Compound, System, Functional, Remark, Result
amorphous InGaZnO4 (cooled at 270 K/ps), "O atom (bonded to 3 In and 1 Zn at 2.03 to 2.19 Å), defect-free, quenched sample 7", LAK on r²SCAN geometries, such values missed their lab check; a learned potential made the glass, C_Q (e²qQ/h) of ¹⁷O -1.63 MHz
reaction Mo((CH3)3CN)2(N(CH3)2)2(NH)* → Mo((CH3)3CN)2(N(CH3)2)(NH)* + N(CH3)2* on Mo/N-terminated β-Mo2N(001), -, harmonic transition-state theory on RPBE//rev-vdW-DF2, the program warned about an electronic state, log10 of the reverse reaction rate per site in s⁻¹ at unit coverages and 300 °C -6.6
"Cl2 on θ-TaN(0001), clean Ta-terminated slab", "coverage 1.12 per nm², reacted: split into 2 × Cl (on Ta), 1 Cl-Cl bond opened", r²SCAN+rVV10, "the surface is metastable, as it has a lower form", Bader net charge of the original adsorbate -1.37 e; ΔWF on adsorption -0.48 eV
dissociative ionization of gas-phase CFBr2I by electron impact to give CBr2I⁺ + F + 2e⁻, -, CCSD(T)//ωB97X-D3(BJ), -, thermodynamic threshold energy at 0 K 12.01 eV